Simulation summary

LDA predicts that the Al4CuNi2(11-20) surface in No. 160 (5.5 Å film) (remark: doubtful: it includes the strain energy of another functional's geometry) has an E_surf of 1.6 J m-2.
r²SCAN predicts that Sb substituting for S in Na2Al2SSe3 in C2 (1 in 6) has a calculated max. energy gap near EF of 1.782 eV and a calculated energy gap between occupied and unoccupied states of 0.944 eV.
LDA predicts that the Al2BP2As(11-20) surface in No. 156 (3.7 Å film) has a calculated minimum direct band gap of 1.653 eV.
SevenNet-l3i5+D3(BJ) (machine-learned potential) gives a neutral selenium vacancy (V_Se) (site 1 of 2) in Zn6SSe2Te3 in No. 6 (24-atom cell, from the pure elements) a formation energy E_f of 3.5 eV.